First-principles data

Calculations on interstitial C near the interface of SiO2 on the polar faces of 4H-SiC (0.7 Å into the 4H-SiC from interface 2, the C face, (000-1), of 4H-SiC against SiO2, bonded to 1 C + 3 Si at charge +2, bonded to 1 C + 1 H + 2 Si at charge -2) with DFT-r2SCAN (remark: one site in one model; one charge is only metastable; the defect moves or rebonds away from this site; its depth differs with its charge; the same calculation in HSE06 missed its lab check) yield a transition level above valence band of 4H-SiC (-1/-2) of 3.29 eV.

With DFT-r2SCAN, we obtain for the H interstitial near the Al$_{2}$O$_{3}$/4H-SiC(0001) interface (5.2 Å into the 4H-SiC from interface 1, the Si face, (0001), of 4H-SiC against Al2O3, bonded to 1 C + 1 Si at charge +1, bonded to 4 Si at charge -1) (remark: one site in one model; a metastable level in HSE06; the same calculation in HSE06 missed its lab check) a transition level above valence band of 4H-SiC (+1/0) of 2.00 eV and a transition level above valence band of 4H-SiC (0/-1) of 0.76 eV.